{"compound": "Gd2S3-type yttrium sesquioxide", "method": "r2SCANh", "ΔEf [eV per atom]": -3.79, "observed": "Y2O3 (C): formation enthalpy = -1905.3 kJ/mol, or -3.9494 eV/atom (298 K)"}
{"compound": "Co2AlGe", "space_group": "P-6m2, #187", "method": "r2SCAN", "theoretical bandgap [eV]": 0.00}
{"compound": "ordered NaCd0.5Zn0.5Br2", "space_group": "I-42m, #121", "method": "derived from G0W0 from HSE06", "G0W0 correction to the HSE06 band gap [eV]": 1.50}
{"compound": "Be2TiO4", "space_group": "C2/c, #15", "method": "HSE06", "theoretical bandgap [eV]": 4.32}
{"compound": "In4Ga3P3Se6", "space_group": "F222, #22", "method": "HSE06", "theoretical smallest direct band-gap energy Eg,dir [eV]": 1.32}
{"compound": "Mg3B20", "space_group": "R3m", "method": "r2SCAN", "theoretical smallest direct band-gap energy Eg,dir [eV]": 1.14}
{"compound": "Cs2KOsO6", "space_group": "Fmm2", "method": "r2SCAN", "mean atomic volume [Å3/atom]": 18.7}
{"compound": "FeGeTe", "space_group": "C2/m, #12", "method": "r2SCAN", "ΔEf [eV per atom]": 0.18}